{"formula": "otherwise clean GaAs(110) surface", "case": "reaction In(CH3)2* → InCH3* + CH3* (decomposition of an adsorbed fragment; the group's CH3 moves to a surface Ga atom that is three or more bonds from its site, and its In atom bonds to a surface As atom that is two bonds from its site) at two bonded surface atoms (Ga-CH3 and As-In(CH3)2), A = 1.35 nm² per surface cell", "xc": "r2SCAN+rVV10", "remark": "not checked against measurements; the surface rearranged as it relaxed", "best-site reaction energy to the product, among the sites sampled [eV]": -0.10}
{"formula": "zinc-blende InP", "sg": "F-43m", "case": "Mg on In's site next to interstitial H, charge 0, C3v symmetry, local vibrational mode: the 6th highest of 8, 2-fold degenerate, in a phonon gap", "xc": "r2SCAN meta-GGA", "remark": "its lab check passed, but had no case like this; the cell may be too small", "harmonic frequency [cm⁻¹]": 272}
{"formula": "α-Al2O3 (0001) (hydroxylated, bridging OH: 15.3 nm⁻²)", "case": "C atom (in a molecule with no bond to the surface; bonded to N and 3 C; one of 2 alike) of intact adsorbed Mo(NtBu)2(NMe2)2, surface coverage 0.73 nm⁻²", "xc": "PBEsol ΔSCF on r2SCAN+rVV10 geometries", "remark": "its lab check passed, but had no case like this", "binding energy E_b of the carbon 1s level with respect to the vacuum level of the surface without adsorbates (calibrated to one measured line) [eV]": 290.44}
{"formula": "2D TiOBr2 (monolayer, NbOI2 prototype)", "case": "uniform polarization reversal at fixed lattice", "xc": "DFT-LDA", "remark": "not checked against measurements", "ferroelectric switching barrier [meV per 8-atom cell]": 33.26}